Q: What does DFT (r2SCAN) give for Ge2ON2 (Imm2)?
A: The C11 is 354 GPa, the C12 is 1.9 GPa, the C13 is 45.2 GPa, the C22 is 177 GPa, the C23 is 41.4 GPa and the C33 is 109 GPa.

Q: What does r²SCAN+rVV10 and r²SCAN give for InBiBa2Se5 (Cmc21)?
A: The C44 is 18.0 GPa, the C55 is 34.4 GPa and the C66 is 22.9 GPa.

Task: estimate the r²SCAN+rVV10 and r²SCAN result for In2Cu2Te3S (C2).
Answer: C44 31.3 GPa, C55 20.6 GPa, C66 32.2 GPa, C15 -8.9 GPa, C25 -0.2 GPa and C35 8.2 GPa

Task: estimate the r²SCAN+rVV10 and r²SCAN result for Cd2HgS3 (Cc).
Answer: C46 -7.2 GPa

Q: What does r²SCAN+rVV10 and r²SCAN give for GaCuI4 (I-4)?
A: The C16 is -0.2 GPa.

Q: What does r²SCAN+U and HSE06 give for MgFe2PdO6 (R3)?
A: The C11 is 326 GPa, the C12 is 152 GPa, the C13 is 142 GPa, the C33 is 289 GPa, the C44 is 99.0 GPa and the C14 is 2.2 GPa.

Q: What does DFT (r2SCAN) give for SrCaO4 (C2)?
A: The C11 is 151 GPa, the C12 is 68.2 GPa, the C13 is 74.4 GPa, the C22 is 121 GPa, the C23 is 48.2 GPa and the C33 is 136 GPa.

Task: estimate the DFT (r2SCAN) result for PbAg2GeS4 (Ama2).
Answer: C44 18.5 GPa, C55 11.9 GPa and C66 5.5 GPa